With HSE06-D3(BJ)//r2SCAN+rVV10, we obtain for the reaction O-HfCl3* + N2H4 → O-HfCl2(NHNH2)* + HCl (co-reactant's ligand exchange; following O-H* + HfCl4 → O-HfCl3* + HCl; the grafted Hf is bonded to one O and one OH of the surface) on low-cristobalite SiO2(101) with 4.9 single silanol groups per square nanometre (A = 1.63 nm² per surface cell) (remark: r2SCAN+rVV10 missed its lab check on barriers; the saddle may be that of another motion) an activation barrier from the adsorbed state of 1.55 eV, an apparent activation energy (TS relative to the separated reactants) of 0.16 eV, an activation energy of the reverse reaction starting from the adsorbed products of 0.02 eV and an effective energy barrier including the desorption step (largest climb from any state to any later state) of 1.89 eV.
Calculations on an Au-on-Mo substitution in molybdenite (moly disulfide) in P63/mmc, hexagonal with r2SCAN+rVV10 with HSE06 band edges (remark: a charge may not be stable; a lower state may be missing) yield a lowest stable charge state q of -2 e.
With ωB97M-V/C-PCM//B3LYP-D4, we obtain for the aqueous cleavage of the Si-O bond of Si(OPO(OH)2)(OSiH3)2-OSiH3 (a cluster model of SiO2) by HF (3 additional explicit H₂O, etchant at 1 mol L⁻¹, associative reaction path) (remark: this method missed its lab check; the change with temperature is unreliable) a common logarithm of the transition-state theory (TST) rate per bond per second in 1 molar etchant at 80 °C of 5.6.
With r2SCAN+rVV10, we obtain for polar orthorhombic (Pca21) Hf0.5Zr0.5O2 with Gd on 3.12% of the cation sites and F on 1.56% of the anion sites (stress-free, one quasi-random Zr16Hf15GdO63F cell) an average dynamical charge of Gd, Born (transverse) of 4.03 e, an average dynamical charge of Hf, Born (transverse) of 5.24 e, an average dynamical charge of Zr, Born (transverse) of 5.32 e, an average dynamical charge of O, Born (transverse) of -2.64 e and an average dynamical charge of F, Born (transverse) of -1.57 e.
Calculations on an uncharged 180° domain wall in an SnS-type monolayer of SnS (at +4% strain along the armchair axis with the other axis held, started between two rows, two walls per 10 cells) with LDA (remark: not checked against measurements; the wall may be at a saddle, and functionals differ widely) yield a domain wall formation energy (< 0 when stripe domains are lower in energy) of 19.85 meV/Å, a wall width (from the steepest gradient between rows) of 9.8 Å and a polar displacement ratio u_max/u0 (peak between walls over uniform layer) of 0.93.
Calculations on a free pair of neutral carbon and rhodium atoms (lowest-energy electronic solution found, vs. two non-interacting atoms) with scalar-relativistic LDA (remark: not checked against measurements) yield an interaction potential at an internuclear distance of 0.15 Å of 8888.7 eV, an interaction potential at an internuclear distance of 0.2 Å of 5240.6 eV, an interaction potential at an internuclear distance of 0.25 Å of 3312.6 eV, an interaction potential at an internuclear distance of 0.3 Å of 2168.9 eV, an interaction potential at an internuclear distance of 0.35 Å of 1469.9 eV and an interaction potential at an internuclear distance of 0.4 Å of 1031.0 eV.
Calculations on the gas-phase DEA channel GaH2(NiPr2) + e⁻ → GaH2⁻ + NiPr2 with PBE0-D3(BJ)//ωB97X-D3(BJ) (remark: not checked against measurements) yield an Eth (thermochemical, 0 K) of 2.11 eV.
Calculations on bulk θ (C2/m) Al2O3 with r2SCAN+rVV10 (remark: not checked against measurements) yield a volume per cation of 23.25 Å³ and an energy relative to the bulk α (corundum, R-3c) phase of 76.9 meV per cation.
Calculations on interstitial Zn in C in Fd-3m (charge -1, 1 unpaired electron, no free-carrier scattering, 1e20 defects/cm³) with r2SCAN + T-matrix and Boltzmann transport (remark: this method missed its lab check on dopants that give free carriers; leaves out scattering by the defect's spin or reorientation) yield a mean defect-induced phonon scattering rate at 4 THz of 2.7 ns⁻¹, a mean defect-induced phonon scattering rate at 6 THz of 67 ns⁻¹, a mean defect-induced phonon scattering rate at 8 THz of 600 ns⁻¹, a mean defect-induced phonon scattering rate at 12 THz of 88 ns⁻¹, a mean defect-induced phonon scattering rate at 16 THz of 170 ns⁻¹ and a mean defect-induced phonon scattering rate at 24 THz of 160 ns⁻¹.
Calculations on the gas-phase reaction AsH2(tBu) + NH3 → AsH(tBu)(NH2) + H2 with CCSD(T)//PBE0-D3(BJ) (remark: not checked against measurements) yield an enthalpy of reaction at 298 K of 38.3 kJ/mol.
With HSE06//r2SCAN+rVV10, we obtain for initially clean Ge(100)-p(2×2) with buckled dimers after adsorption of 1.6 HF molecules per nm² (surface area of 1.28 nm² per cell) (remark: r2SCAN+rVV10 missed its lab check on level shifts) a valence band maximum of the slab relative to vacuum of -5.72 eV and a LUMO energy of the slab with respect to the vacuum level of -4.61 eV.
With HSE06-D3(BJ) on r2SCAN+rVV10 geometries, we obtain for a bilayer of α-In2Se3-type In2S3 (fourfold side down) on α-In2Se3-type In2S3 (fourfold side up) in AcBbA AbBcA stacking (stacking notation starts at the bottom, capitals mark anions) (remark: not checked against measurements; a layer's own planes slip at some shifts, so it may keep its form only by symmetry; sensitive to the layer spacing, which this method didn't relax) a stacking energy relative to AcBbA BcCaB of 130.26 meV per unit cell.
With PBEsol, we obtain for perovskite SrTiO3:Hf (1 Hf_Ti per 4 f.u.) ((001) epilayer with -1% strain along both in-plane directions, space group P1, referred to pseudocubic axes a ≤ b, monodomain, constant strain, 0 K) (remark: the same calculation in r2SCAN+rVV10 missed its lab check; functionals give different space groups; for one orientation of the dopants; the cell is polar, so this may be a frozen ferroelectric's response; r2SCAN+rVV10 missed a lab check of how strain shifts anatase's soft mode; omits the quantum motion that keeps real SrTiO3 non-polar) a field-induced polarization perpendicular to the film at 1 MV/cm, for the softer field polarity of 4.14 μC/cm2 and a dielectric energy storage density under 1 MV/cm perpendicular to the film for the softer field sign of 2.12 J/cm³.
Calculations on the gas-phase dissociation Ta(O)H(OiPr)2⁺ (rearranged) → Ta(O)H(OiPr)⁺ + OiPr with ωB97M-V//ωB97X-D3(BJ) (remark: not checked against measurements) yield a fragmentation energy at 0 K of 5.54 eV.
With ωB97M-V//PBE0-D3(BJ), we obtain for the gas-phase reaction Ti(NMe2)3(OMe) → Ti(NMe2)2(OMe) + NMe2 (remark: not checked against measurements; unsure, as CCSD(T) disagrees) an enthalpy of bond dissociation at 298 K of 305.6 kJ/mol, a Gibbs free energy of reaction at 298 K and 1 bar of 248 kJ/mol, a Gibbs free energy of reaction at 500 K and 1 bar of 208 kJ/mol and a Gibbs free energy of reaction at 700 K and 1 bar of 168 kJ/mol.
With r2SCAN on HSE06 geometries, we obtain for C on O's site next to N on O's site in beta-Ga2O3 in C2/m (charge 0, spin 1/2, on the O site with 3 Ga at a mean 1.87 Å and the O site with 3 Ga at a mean 1.87 Å, about Cs symmetry, nucleus: Ga with 3 O at 1.83 to 1.86 Å and 1 C at 2.05 Å, 2.05 Å from the atom with the most spin, mean of 2 alike) (remark: this charge is never the stable one) a nuclear quadrupole coupling constant (NQCC) of gallium-69 of -22.4 MHz and a ∫(ρ↑ − ρ↓) dV over the atom's Voronoi cell of 0.073 electrons.
With r2SCAN, we obtain for an O atom (bonded to 1 In, 1 Ga and 1 Zn; 2.38 Å from the defect) at an O vacancy holding one H (charge +1; as H on metal; the missing O was bonded to 1 In, 1 Ga and 2 Zn; nearest metals Zn at 1.7 Å, Zn at 1.9 Å, Ga at 2.2 Å, In at 2.5 Å and Zn at 3.1 Å) in reduced-density amorphous InGaZnO4 (ρ = 4.75 g cm⁻³) (remark: such values missed their lab check; a learned potential made the glass) a C_Q (e²qQ/h) of ¹⁷O of 4.38 MHz and an electric field gradient asymmetry parameter of 0.24.
With optB88-vdW//rev-vdW-DF2, we obtain for the surface reaction CH3C(CH2)NH2_ads → CH2C(CH2)NH2_ads + H_ads on single-crystal Cu(111) (remark: the same calculation in rev-vdW-DF2 missed its lab check) a reaction barrier measured from the adsorbed reactant of 1.23 eV and a transition-state level on the energy profile, with the gas-phase reactant as zero of 0.32 eV.
With RPBE, we obtain for Zn substituting for Ru at the Σ3 (112)[1-10] symmetric tilt grain boundary in CsCl-type RuAl (one solute atom per 0.87 nm²) (remark: not checked against measurements) an E_seg,min (from a substitutional site in bulk RuAl, negative if bound) of -0.34 eV.
Calculations on the reaction WCl5* + Si* → WCl4* + SiCl* on W(110) with harmonic transition-state theory on rev-vdW-DF2 (remark: this method missed its lab check on barriers; only an estimate, as no saddle converged) yield a log10 of the site-normalized backward rate constant in s⁻¹ at unit coverages, 300 °C of 4.5.
With optB88-vdW//rev-vdW-DF2, we obtain for the CH3CH2OH + F → CH3CH2O + HF reaction with all species adsorbed on Ir(111) (remark: the same calculation in rev-vdW-DF2 missed its lab check; a lower minimum lies just before the saddle; the top lies below the separated reactants or products) an activation barrier from reactants adsorbed at infinite separation of 0.16 eV.
With DD-PBE0 on r2SCAN geometries, we obtain for germanium interstitial in methylated silica glass (SiCOH) with two methyls per three silicon atoms (averaged over the lowest-energy site in each cell) (remark: not checked against measurements; the glass is a bond-switching model) an ε(+1/+2) − Ev of 3.96 eV and an ε(0/+1) − Ev of 4.05 eV.
With ωB97M-V with measured sublimation enthalpies, we obtain for the reaction Mo((CH3)3CN)2Cl2(g) + 1/3 O3(g) → Mo(s) + 2 CH3C(CH3)NH(g) + 1/2 C2H4(g) + CO(g) + 2 HCl(g) (remark: this method missed its lab check) a 298 K reaction enthalpy of -0.49 eV.
Calculations on the band of the scissor of NH2 bonded to Si (one mode per cell) at the reacting site after the step N-H* + SiMe3Cl → N-SiMe2Cl* + CH4 on β-Si3N4(0001) with 6.0 NH2 and 6.0 NH per nm² (1.5 nm² cell) with r2SCAN+rVV10 (remark: such values missed their lab check in r2SCAN+rVV10; the product may have lower forms) yield a harm. freq. of 1539 cm-1 and a harmonic frequency ω of the deuterated analog (D for H) of 1145 cm-1.
With r2SCAN+rVV10, we obtain for atomic Br adsorbed on Si0.5Ge0.5(100)-(2×1), with one H on each dimer atom (coverage 0.82 per nm²) (remark: not checked against measurements; one random arrangement of the alloy; a bond of the surface opens) an adsorption energy (negative if bound) of -1.70 eV and an adsorption energy E_ads, with ½ E(Br2) as the adsorbate reference of -0.54 eV.
Calculations on a surface Zn atom (bonded to 4 O; 1.3 Å below the adsorbate-free surface's top heavy atom) beside the adsorbed product of the step OH* + CF3COOH → O2CCF3* + H2O on hydroxylated w-ZnO(0001) with a bridging OH coverage of 5.6 nm⁻² (coverage = 0.92/nm2) with r2SCAN ΔSCF on r2SCAN+rVV10 geometries (remark: its lab check passed, but had no case like this; the slab has an unscreened polarization field; the product may have lower forms) yield a relaxation contribution to the Zn 2p3/2 chemical shift with respect to the substrate peak of 0.22 eV.
Calculations on an overlayer of CN on Si-terminated TaSi2(10-12) (in-plane cell area 1.53 nm²) with RPBE//rev-vdW-DF2 (remark: not checked against measurements) yield an adsorbate formation energy, averaged over all adsorbates at 0.7/nm², with respect to CH4(g), NH3(g) and H2(g) of 2.55 eV, an adsorbate formation energy, averaged over all adsorbates at 2.6/nm², with respect to CH4(g), NH3(g) and H2(g) of 2.57 eV, an adsorbate formation energy, averaged over all adsorbates at 3.9/nm², with respect to CH4(g), NH3(g) and H2(g) of 2.62 eV and an adsorbate formation energy, averaged over all adsorbates at 6.5/nm², with respect to CH4(g), NH3(g) and H2(g) of 2.78 eV.
With r2SCAN+rVV10, we obtain for polar orthorhombic ZrO2 (space group Pca2_1) with 6.25% of the cations replaced by La and 6.25% by Ta ((001) film, biaxial strain ε = 0%, one quasi-random cation arrangement in a Zr28La2Ta2O64 cell) a volume per cation site of 34.48 Å³, a mean polar shift of the anions from ideal fluorite positions of 0.279 Å and a σin-plane, mean (+ tensile, − compressive) of 0.0 GPa.
Calculations on AlN, layered hexagonal, buckling suppressed by constraint, cation-site dopants Ca (4.17%) and Si (4.17%) (fully relaxed, single Al44Ca2Si2N48 SQS) with r2SCAN (remark: not checked against measurements) yield an a lattice parameter of 3.314 Å and a c lattice parameter of 4.172 Å.
With PBEsol, we obtain for tetragonal SrZn2Ge2 in I4/mmm, tetragonal (at the r2SCAN equilibrium geometry) a specific Sharvin conductance, (001) plane of 0.262 ×10¹⁵ S/m², a specific Sharvin conductance, (100) plane of 0.324 ×10¹⁵ S/m², a specific Sharvin conductance, (110) plane of 0.317 ×10¹⁵ S/m², a specific Sharvin conductance, (101) plane of 0.320 ×10¹⁵ S/m² and a specific Sharvin conductance, (111) plane of 0.315 ×10¹⁵ S/m².
With DD-RSH-CAM, we obtain for N in an interstitial position in cubic calcium difluoride in Fm-3m, cubic a r_min(N–F), charge state q = +3 of 1.32 Å, a r_min(N–F), charge state q = +2 of 1.32 Å, a r_min(N–F), charge state q = +1 of 1.32 Å, a r_min(N–F), charge state q = 0 of 1.39 Å, a r_min(N–F), charge state q = -1 of 2.48 Å and a r_min(N–Ca), charge state q = -2 of 2.29 Å.
Calculations on rock salt tantalum(IV) carbide in Fm-3m, cubic with r2SCAN + SOC (remark: not checked against measurements) yield a specific Sharvin conductance, (001) plane of 0.937 ×10¹⁵ S/m², a specific Sharvin conductance, (110) plane of 1.07 ×10¹⁵ S/m², a specific Sharvin conductance, (111) plane of 1.14 ×10¹⁵ S/m² and an orientation-averaged ballistic conductance per unit area of 1.07 ×10¹⁵ S/m².